Task: estimate the HSE06 at r²SCAN's lattice result for a Ti substitutional on Zr neighboring a N substitutional on O in monoclinic ZrO₂ (P2₁/c) (defect charge +4, O site with CN = 3, C1 point symmetry).
Answer: average N–O bond length over 2 bonds to the defect N 1.345 Å